First-principles data

At the r²SCAN + SOC + Boltzmann transport with a constant mean free path level, Th3P4-type La3Se4 (r2SCAN-relaxed structure) (remark: not checked against measurements; without dispersion, so weakly bound layers or chains may lie too far apart) shows a three-axis average of the transverse orbital MR at a field-mean free path product of 100 T nm of 0.75 %, a three-axis average of the transverse orbital MR at a field-mean free path product of 1000 T nm of 21 %, an orbital Δρ/ρ (B ∥ I, three-axis average, Bℓ = 100 T nm) of 0.51 % and an orbital Δρ/ρ (B ∥ I, three-axis average, Bℓ = 1000 T nm) of 11 %.
At the r²SCAN + Boltzmann transport with a constant mean free path level, AuInLa [P-62m, No. 189] (r2SCAN-relaxed structure) (remark: not checked against measurements) shows a three-axis average of the transverse orbital MR at a field-mean free path product of 100 T nm of 0.63 %, a three-axis average of the transverse orbital MR at a field-mean free path product of 1000 T nm of 28 %, an orbital Δρ/ρ (B ∥ I, three-axis average, Bℓ = 100 T nm) of 0.21 % and an orbital Δρ/ρ (B ∥ I, three-axis average, Bℓ = 1000 T nm) of 8.3 %.
At the r²SCAN + SOC + Boltzmann transport with a constant mean free path level, LaGaBi2 [P6/mmm] (r2SCAN structure) (remark: not checked against measurements; without dispersion, so weakly bound layers or chains may lie too far apart) shows a three-axis average of the transverse orbital MR at a field-mean free path product of 100 T nm of 7.6 %, a three-axis average of the transverse orbital MR at a field-mean free path product of 1000 T nm of 150 %, an orbital Δρ/ρ (B ∥ I, three-axis average, Bℓ = 100 T nm) of 4.1 % and an orbital Δρ/ρ (B ∥ I, three-axis average, Bℓ = 1000 T nm) of 52 %.
According to r²SCAN + Boltzmann transport with a constant mean free path, Heusler ScCu2In [Fm-3m] (r2SCAN structure) (remark: not checked against measurements) has a three-axis average of the transverse orbital MR at a field-mean free path product of 100 T nm of 1.0 %, a three-axis average of the transverse orbital MR at a field-mean free path product of 1000 T nm of 44 %, an orbital Δρ/ρ (B ∥ I, three-axis average, Bℓ = 100 T nm) of 0.56 % and an orbital Δρ/ρ (B ∥ I, three-axis average, Bℓ = 1000 T nm) of 9.4 %.
According to LAK + Boltzmann transport with a constant mean free path, Ta6Zn7 [R-3m, No. 166] (r2SCAN-relaxed structure) (remark: not checked against measurements) has a three-axis average of the transverse orbital MR at a field-mean free path product of 100 T nm of 3.9 %, a three-axis average of the transverse orbital MR at a field-mean free path product of 1000 T nm of 94 %, an orbital Δρ/ρ (B ∥ I, three-axis average, Bℓ = 100 T nm) of 1.7 % and an orbital Δρ/ρ (B ∥ I, three-axis average, Bℓ = 1000 T nm) of 28 %.
According to LAK + Boltzmann transport with a constant mean free path, BSc3Tl [Pm-3m, No. 221] (r2SCAN-relaxed structure) (remark: not checked against measurements) has a three-axis average of the transverse orbital MR at a field-mean free path product of 100 T nm of 0.46 %, a three-axis average of the transverse orbital MR at a field-mean free path product of 1000 T nm of 15 %, an orbital Δρ/ρ (B ∥ I, three-axis average, Bℓ = 100 T nm) of 0.15 % and an orbital Δρ/ρ (B ∥ I, three-axis average, Bℓ = 1000 T nm) of 4.6 %.
According to HSE06 + Boltzmann transport with a constant mean free path, Cu2ZnZr3 [Fd-3m, No. 227] (r2SCAN-relaxed structure) (remark: not checked against measurements) has a three-axis average of the transverse orbital MR at a field-mean free path product of 100 T nm of 5.5 %, a three-axis average of the transverse orbital MR at a field-mean free path product of 1000 T nm of 100 %, an orbital Δρ/ρ (B ∥ I, three-axis average, Bℓ = 100 T nm) of 2.8 % and an orbital Δρ/ρ (B ∥ I, three-axis average, Bℓ = 1000 T nm) of 26 %.
At the r²SCAN + Boltzmann transport with a constant mean free path level, Ti3O [P312] (r2SCAN structure) (remark: not checked against measurements) shows a three-axis average of the transverse orbital MR at a field-mean free path product of 100 T nm of 1.8 %, a three-axis average of the transverse orbital MR at a field-mean free path product of 1000 T nm of 38 %, an orbital Δρ/ρ (B ∥ I, three-axis average, Bℓ = 100 T nm) of 0.88 % and an orbital Δρ/ρ (B ∥ I, three-axis average, Bℓ = 1000 T nm) of 14 %.